{"compound": "Ru(0001) surface with a 1/4 ML p(2×2) oxygen adlayer in hcp hollow sites", "system": "intact adsorbed (2,4-dimethylpentadienyl)(ethylcyclopentadienyl)ruthenium, areal coverage of 0.99 per square nanometer", "method": "r²SCAN on r²SCAN+rVV10 geometries", "work function with the adsorbate present [eV]": 3.36}